Simulation summary

We ran r2SCAN meta-GGA on LaNiPN(0 0 1) in P4/nmm (N termination above La) and found that its surface energy is 0.95 J/m2.

When the (011) surface of NaLuP2S6 in P-1 (ending in S over Na) is calculated with r2SCAN meta-GGA, the surface energy is 0.14 J/m2.

We ran r2SCAN+rVV10 on PrTeCl(0 0 1) in P4/nmm (a half-occupied layer of Cl termination above Pr) and found that its outer atoms move out from slab middle (Cl) is -0.17 Å.

When the O_N-S_N associate in wurtzite AlN in P63mc is calculated with HSE06 hybrid DFT, the binding energy (positive if they attract) (O_N(+1) + S_N(+1) → O_N–S_N(+2)) is -0.46 eV and the binding energy (positive if they attract) (O_N(-1) + S_N(+1) → O_N–S_N(0)) is 1.23 eV.

When the point defect Mn_Mg in Mg2Ti3O8 in P63mc (Wyckoff position 2b at (1/3, 2/3, 0.39), growth conditions that minimize the defect formation energy) is calculated with r2SCAN with HSE06 band edges (remark: further charges may be stable), the formation energy with Fermi level in mid gap is -1.69 eV.

When the (10-1) surface of BaYAgSe3 in P21/m (ending in Ba over Se, from the bulk band edges) is calculated with HSE06 hybrid DFT, the electron affinity is 1.49 eV.

When Tl2PtCl6(1 1 0) in Fm-3m (2 Cl termination above Tl2PtCl2, from the bulk band edges) is calculated with HSE06 hybrid DFT, the ionization energy is 7.81 eV.

We ran r2SCAN with HSE06 band edges on the point defect Sb_Sn in BeSnAsP in I212121 (remark: further charges may be stable) and found that its transition level above valence band (+1/0) is 0.96 eV and its transition level below conduction band (+1/0) is 0.42 eV.